First-principles data

We ran r2SCAN+rVV10 on the reaction C4H9S* → C4H9* + S* at a full inhibitor layer of butanethiol (bound by BuSH → C4H9S* + ½ H2; 5.9 per nm²) on clean molybdenum (110) surface (1.54 nm² cell) (remark: a structure isn't fully relaxed) and found that its Bader charge of the reacting Mo atom at the transition state is 0.30 e, its Bader charge of the reacting C atom at the transition state is -0.15 e and its Bader charge of the reacting S atom at the transition state is -0.82 e.